Computed values

Na$_4$CuPdF$_8$ (space group P-1, triclinic) | SevenNet-0 (machine-learned potential) | shear modulus (Hill average): 13.24 GPa | Young's modulus (Hill average): 35.39 GPa | highest zone-centre vibration of the computed cell: 490.8 cm⁻¹ | Poisson's ratio (Hill average): 0.337 | longitudinal speed of sound in a polycrystal: 3.824 km/s | transverse speed of sound in a polycrystal: 1.896 km/s
3C-SiC | PBE | shear modulus (Hill average): 187.1 GPa | Young's modulus (Hill average): 434.0 GPa | energy of mixing from C and Si in the Fd-3m structure: -271.0 meV/atom | Poisson's ratio (Hill average): 0.160 | longitudinal speed of sound in a polycrystal: 12.07 km/s | transverse speed of sound in a polycrystal: 7.679 km/s [measured: shear modulus = 191 GPa (β), Young's modulus = 410 GPa (beta, ceramic, sintered), Poisson's ratio = 0.19 (β), longitudinal speed of sound = 11.2 km/s (cubic); SiC (phase not stated): transverse speed of sound = 7.27 km/s]
BaPbZr$_2$O$_6$ (space group Pmm2, orthorhombic) | MACE-MPA-0 (machine-learned potential) | shear modulus (Hill average): 64.74 GPa | Young's modulus (Hill average): 167.8 GPa
InGaPAs (space group Pmn21) | SevenNet-0 (machine-learned potential) | shear modulus (Hill average): 23.74 GPa | Young's modulus (Hill average): 62.47 GPa